Computed values

At the r2SCAN level, a Zn atom (with a share of the trapped electrons; neighbours O at 1.93, 1.97 and 2.09 Å; nearest metal Ga at 2.51 Å; 1.72 Å from the defect) at an O vacancy (charge 0; the missing O was bonded to 1 In, 1 Ga and 1 Zn; nearest metals Ga at 1.5 Å, Zn at 1.7 Å, In at 2.3 Å, Zn at 3.0 Å and Zn at 3.2 Å) in amorphous InGaZnO₄ with a low mass density of 5.24 g cm⁻³ (remark: such values missed their lab check; a learned potential made the glass; the structure isn't a minimum in HSE06) shows a ⁶⁷Zn NQCC (C_Q) of -15.0 MHz and a quadrupolar asymmetry of 0.69.